Computed values

PBE predicts that scheelite-type BaWO₄ (space group I4₁/a, #88) (remark: doubtful: it includes the strain energy of another functional's geometry) has a relative energy E_rel (reference: Cmcm structure) of -130.6 meV atom⁻¹.

PBEsol predicts that Ag₂S (space group P2₁2₁2₁, #19) has a relative energy E_rel (reference: Cmcm structure) of 3.32 meV atom⁻¹.